1. titanium carbide (Ti8C5) [R-3m], -0.75% isotropic strain within the (0001) plane: GGA-PBE strain perpendicular to the (0001) plane 0.402 %
2. strontium hafnium tin oxide (Sr3Hf2SnO9) [P-3m1], -1.6% isotropic strain within the (0001) plane: GGA-PBEsol strain perpendicular to the (0001) plane 1.365 %
3. Cu2NiTi3S8 [R-3m], +0.8% biaxial strain in the (0001) plane: GGA-PBE strain perpendicular to the (0001) plane -0.655 %
4. zinc scandium aluminum oxide (Zn2ScAl3O8) [R-3m], +0.8% isotropic strain within the (0001) plane: GGA-PBEsol strain perpendicular to the (0001) plane -0.469 %